Simulation summary

DFT (r2SCAN) predicts that PaHSe (P-6m2, hexagonal) has a magnitude of ms(Pa) with SOC of 0.89 Bohr magnetons.
r2SCAN+rVV10 gives CH3O3PSn (P21/c, monoclinic) a Pugh's ratio B/G of 1.53, a speed of sound (longitudinal) of 3.26 km/s, a speed of sound (transverse waves) of 1.93 km/s, a mean acoustic wave velocity of 2.14 km/s, a TD of 276 K and a κph,min of 0.74 W/(m·K).
r2SCAN shifted to the HSE06 gap gives SrRuO3 (C2/m) a refractive index at 589 nm for light polarized at 30° to a of 2.30, a refractive index at 589 nm for light polarized along b of 3.70 and a RI at 589 nm (41° from the c axis) of 4.62.
r2SCAN+rVV10 gives the 121Sb Mössbauer spectrum of Sn4Sb3Se (Cmmm, orthorhombic) an average isomer shift relative to InSb of -0.98 mm/s.
DFT (r2SCAN) gives NiAu7Zn4 (P-1, triclinic) a Fermi-level density of states g(EF) in the presence of SOC of 0.29 per eV per atom.
r2SCAN+U predicts that CoFeF6 (P-1, triclinic) has an average volume of cobalt atoms by Bader partitioning of 7.1 Å³, an average volume of iron atoms by Bader partitioning of 7.1 Å³ and an average volume of fluorine atoms by Bader partitioning of 14.1 Å³.
r2SCAN+U gives AgCu3Co4O12 (Im-3) a ΔEf of -0.81 eV atom⁻¹.
DFT (r2SCAN) gives MnSnS2 (R-3m, rhombohedral) an elastic constant C11 of 92.6 GPa, an elastic constant C12 of 42.7 GPa, an elastic constant C13 of 31.1 GPa, an elastic constant C33 of 164 GPa, an elastic constant C44 of 7.3 GPa and an elastic constant C14 of 5.3 GPa.